| Compound | Symmetry | System | Functional | Result |
|---|---|---|---|---|
| AgBO2 | #15 | (100) face, 8.7 Å thick film | HSE06 | ionisation energy 7.16 eV |
| scandium aluminum phosphide Sc2AlP3 | #21 | - | PET-OMAD-S (machine-learned potential) | VRH shear modulus G 11.23 GPa; E_VRH 32.03 GPa; highest Γ-point phonon frequency of the simulation cell 378.8 cm^-1; polycrystalline Poisson's ratio ν (Hill average) 0.427; speed of sound (longitudinal, polycrystalline) 5.983 km s⁻¹; speed of sound (shear waves, polycrystal) 2.141 km s⁻¹ |
| ordered InSe0.5S0.5 | #44 | sheet, 2-layer stack | HSE06+D3(BJ) | EA 4.32 eV |
| Cd3Zn3Se5Te | Cm | - | HSE06 | mean nearest-neighbour (NN) distance of zinc for a coordination number of 4 2.544 Å |
| gadolinium platinum silicide GdPt2Si2 | #129 | (100) face, 6.3 Å thick film | HSE06 | magnetic moment per atom 1.50 μB per atom |
| AuPd2InSn2 intermetallic | - | (10-10) film, roughly 12 angstroms thick, using the ordered phase's crystallographic axes, outermost tin atoms replaced by bismuth | PBEsol | workfunction 4.18 eV |
| calcium palladium silicide Ca2Pd6Si | #166 | Ge dopant on a Si site, substituted fraction x = 1/4 | HSE06 | energy of substitution 0.78 eV |
| MgCu3Ga2 intermetallic | #194 | - | r²SCAN+rVV10 | DOS within ~0.4 eV of E_F 0.274 states/eV per atom |
| zirconium palladium oxide ZrPd2O6 | #162 | Ir dopant on a Pd site, substituted fraction x = 1/6 | r²SCAN+D3(BJ)-ATM | calculated widest band gap in the vicinity of the Fermi level 0.302 eV; calculated E_LUMO − E_HOMO 0.276 eV |
| lithium manganese bromide Li2MnBr5 | #8 | Ge dopant on a Mn site, substituted fraction x = 1/4 | PBEsol+DMFT | maximum PM-phase persistent d-shell moment 4.659 μ_B; largest instantaneous d-shell moment m_inst 4.697 μ_B |
| V2Mo13 | P-1 | - | PBEsol | elastic Debye temperature θ_D 463.0 K |
| IrAl3 | P63/mmc | Co substituting for Ir, 25% Co | HISS | DOS within ~0.4 eV of E_F 0.148 states/eV per atom |